{"formula": "Ga–P bond cleavage in Ga(OH)₂(H₂O)-PH₂ (a cluster model of GaP) by OH⁻ in aqueous solution", "case": "1 further explicit water, etchant at 1 mol/L, an alternative to the lowest path found, hydrolysis", "xc": "DLPNO-CCSD(T)/CBS//B3LYP-D4 plus ωB97M-V/SMD solvation", "remark": "this method missed its lab check; the metal has fewer neighbors than in many solids, so may react far more easily than its film; the metal may hold too few waters; with so few waters the separated reactants lie too high, so the etchant seems too reactive; ωB97M-V's barriers on metals are below measured ones", "overall free-energy barrier ΔG‡ (25 °C, largest climb from the reactants or any earlier minimum) [kJ mol⁻¹]": 115.6}
{"formula": "amorphous In-Ga-Zn oxide (In:Ga:Zn = 3:1:2)", "case": "O atom (bonded to 4 In; 3.68 Å from the defect) at an O vacancy holding one H (charge +1; as H on metal; the missing O was bonded to 3 In; nearest metals In at 2.0 Å, In at 2.0 Å, In at 2.2 Å, Ga at 3.5 Å and Zn at 3.7 Å)", "xc": "r2SCAN meta-GGA", "remark": "such values missed their lab check; a learned potential made the glass", "¹⁷O quadrupolar coupling constant C_Q [MHz]": -2.75, "quadrupole asymmetry parameter η": 0.82}
{"formula": "initially unpassivated tungsten (110) surface with fluorine adsorbed to an areal density of 28.3 atoms/nm²", "case": "removal of one surface atom as WF5(g), 0.85 nm^2 surface supercell", "xc": "RPBE//r²SCAN+rVV10", "remark": "not checked against measurements; a rebuilt layer, which a real surface needn't reach; an upper bound", "energy required for removal at the least strongly held site found, any ligands being taken from the surface [eV]": 0.93}
{"formula": "thermal ALD of RhSi on Si-terminated MnP-type RhSi(011) (axes b < a < c) from RhF6, then SiHCl3, then H2", "case": "doses: 10 Pa for 2 s then 100 Pa for 10 s then 100 Pa for 10 s, with 5 s purges", "xc": "a mean-field microkinetic model on rev-vdW-DF2 (worse than guessing on published processes)", "remark": "this model missed its lab check; saturation is unsure, as dense layers rebuild the surface; self-limited growth, off the film's composition; not yet steady", "net Rh gain per ALD cycle at a substrate temperature of 100 °C [atoms/nm²]": 0.56, "net Si gain per ALD cycle at a substrate temperature of 100 °C [atoms/nm²]": 0.00}
{"formula": "D022 NbPd₃", "sg": "I4/mmm", "xc": "r2SCAN meta-GGA", "remark": "not checked against measurements", "Sharvin conductance per unit area through the (001) plane [×10¹⁵ S/m²]": 0.452, "Sharvin conductance per unit area through the (100) plane [×10¹⁵ S/m²]": 0.591, "Sharvin conductance per unit area through the (110) plane [×10¹⁵ S/m²]": 0.634, "Sharvin conductance per unit area through the (101) plane [×10¹⁵ S/m²]": 0.563, "Sharvin conductance per unit area through the (111) plane [×10¹⁵ S/m²]": 0.614, "average Sharvin conductance per unit area over all plane orientations [×10¹⁵ S/m²]": 0.559}
{"formula": "monoclinic (P21/c) HfO2 with Y on 12.5% of the cation sites and compensating vacancies on 3.12% of the O sites", "case": "clamped to the polar phase's (001) plane at 0% biaxial strain, in its own lowest orientation, one quasi-random Hf28Y4O62 cell", "xc": "r²SCAN+rVV10", "ρ [g/cm³]": 9.484, "effective polar vibrational mode frequency [cm⁻¹]": 339}
{"formula": "bond scission of adsorbed CF₃CHO that gives CF₃CO* and H* on rhodium (211)", "xc": "r²SCAN+rVV10//rev-vdW-DF2", "remark": "the same calculation in rev-vdW-DF2 missed its lab check; the slab's lower magnetic state isn't used", "energy barrier for the surface reaction from the adsorbed initial state [eV]": 0.27, "transition-state level on the energy profile, with the gas-phase reactant as zero [eV]": -1.61}
{"formula": "zinc-blende BP", "sg": "F-43m", "case": "In on B's site, neutral", "xc": "r2SCAN meta-GGA", "In–P distance to the 4 nearest P neighbors [angstrom]": 2.32, "spring constant along the In–P axis for each of the 4 nearest P atoms [eV/Å²]": 14.2}
{"formula": "clean (0001) facet of Ru", "case": "octylphosphonic acid adsorbed, simulation cell cross-section 1.57 nm²", "xc": "r²SCAN+rVV10", "remark": "crowded by its periodic images", "d_min(O_molecule–Ru_surface) [angstrom]": 2.14, "adsorption-induced elongation of the molecule's longest-stretched O-H bond [%]": 3, "q_Bader of the adsorbed molecule [e]": -0.10}
{"formula": "the reaction NH3* + Cl* → NH2* + HCl* on Ni-terminated δ-Ni2Si(100) (axes b < a < c)", "xc": "harmonic transition-state theory on RPBE//rev-vdW-DF2", "log₁₀(k1/s⁻¹), forward step, per site with θ = 1 for each adsorbed reactant, T = 200 °C": -2.5, "log₁₀(k1/s⁻¹), forward step, per site with θ = 1 for each adsorbed reactant, T = 300 °C": 0.1, "log₁₀(k1/s⁻¹), forward step, per site with θ = 1 for each adsorbed reactant, T = 400 °C": 1.9, "log10 of the site-normalized backward rate constant in s⁻¹ at unit coverages, 300 °C": 10.2}
{"formula": "reaction 1/2 Ni2Si(s) + SiH2I2(g) → NiSi(s) + 1/2 SiI4(g) + H2(g)", "xc": "optB88-vdW//rev-vdW-DF2", "remark": "not checked against measurements", "electronic energy of reaction [eV]": -0.24, "reaction free energy at 200 °C with each gas at 1 bar [eV]": -0.41, "reaction free energy at 300 °C with each gas at 1 bar [eV]": -0.43, "reaction free energy at 400 °C with each gas at 1 bar [eV]": -0.47}
{"formula": "an α-In2Se3-type monolayer of Ga2S3", "case": "relaxed from a polar start, fourfold metal below and sixfold above", "xc": "r2SCAN meta-GGA", "remark": "not checked against measurements", "lattice parameter a [angstrom]": 3.608, "thickness from atomic positions (z_max − z_min) [angstrom]": 5.90, "height of the middle anion above the metals' mean [Å]": 0.323, "out-of-plane 2D polarisation (positive upwards) [pC/m]": -13.96, "change in electrostatic potential from the vacuum below to the vacuum above [V]": -1.577}
{"formula": "the gas-phase dissociative ionization e⁻ + InHF2 → InHF + F⁺ + 2 e⁻", "xc": "PBE0-D3(BJ)//ωB97X-D3(BJ)", "remark": "not checked against measurements", "thermodynamic energy threshold E_thr at 0 K [eV]": 22.03}
{"formula": "H₃O⁺-mediated Hf–O bond hydrolysis in Hf(OH)₃–OHf(OH)₃ (HfO₂ cluster model) in aqueous solution", "case": "3 additional explicit water molecules, 1 M etchant, hydrolysis", "xc": "ωB97M-V/SMD//B3LYP-D4", "remark": "this method missed its lab check; the metal has fewer neighbors than in many solids, so may react far more easily than its film; the metal may hold too few waters; ωB97M-V's barriers on metals are below measured ones; forms with a further bridge, which can be much lower, were left out", "gas-phase electronic component of the free-energy barrier at 25 °C [kJ mol⁻¹]": 56.2, "continuum solvation term of the activation Gibbs energy ΔG‡ at 25 °C [kJ mol⁻¹]": 4.9, "ΔZPE term of the free-energy barrier ΔG‡ at 25 °C [kJ mol⁻¹]": 1.9, "finite-temperature enthalpy correction to the Gibbs free energy barrier (without ZPVE) at 25 °C [kJ mol⁻¹]": -5.7, "-TΔS term in the Gibbs free energy barrier at 25 °C [kJ mol⁻¹]": 12.2}
{"formula": "SnO2 (P42/mnm) with W on 3.12% of the Sn sites (8.6×10²⁰ cm⁻³)", "case": "periodic array of neutral dopants, at the undoped r2SCAN lattice, no spin-orbit coupling", "xc": "r2SCAN meta-GGA", "remark": "not checked against measurements", "VBM shift upon doping, with host-core alignment [eV]": -0.036, "fraction of spectral weight preserved at the valence band edge [%]": 98, "W contribution to the valence band maximum [%]": 0.0, "exchange splitting of the valence band maximum (minority minus majority spin) [eV]": -0.001, "shift of the conduction band minimum on doping, referenced to the host atomic cores [eV]": 0.057, "Bloch spectral weight of the CB edge [%]": 90}
{"formula": "β-phase Si₃N₄(0001) with surface group densities of 6.0 nm⁻² (NH₂) and 6.0 nm⁻² (NH)", "case": "reaction N-Hf(NEtMe)3* + N2H4 → N-Hf(NEtMe)2(NHNH2)* + HNEtMe (co-reactant's ligand exchange; following N-H* + Hf(NEtMe)4 → N-Hf(NEtMe)3* + HNEtMe; the grafted Hf is bonded to one NH and one NH2 of the surface), periodic surface cell, 1.50 nm²", "xc": "RPBE//r²SCAN+rVV10", "remark": "r2SCAN+rVV10 missed its lab check on barriers; a higher saddle may lie on the way", "energy barrier measured from the adsorbed state [eV]": 1.30, "ΔETS with reactants at infinite separation as reference [eV]": 0.95, "energy barrier of the reverse surface reaction, from adsorbed products [eV]": 0.45}